Calculated properties

MgS [F-43m], at 600 K by r2SCAN => median mean free path of heat-carrying phonons 27 nm, median group speed of heat-conducting phonon modes 3.7 km/s, median relaxation time of heat-carrying phonons 6.6 ps
KNa₂BO₃ [Pmmn], T = 300 K by r2SCAN => median mean free path of heat-carrying phonons 7.3 nm, median group speed of heat-conducting phonon modes 2.8 km/s, median relaxation time of heat-carrying phonons 2.3 ps